When AlHF2 in C2/c is calculated with G0W0+BSE, the binding energy of the first direct exciton is 1.225 eV, the excitation energy of the lowest-lying bright excitonic state is 8.339 eV and the refractive index at 589 nm including excitonic effects is 1.489.
When BaZrP2O8 in P-3m1 is calculated with HSE06+BSE, the binding energy of the first direct exciton is 1.100 eV, the excitation energy of the lowest-lying bright excitonic state is 5.062 eV and the refractive index at 589 nm including excitonic effects is 1.792.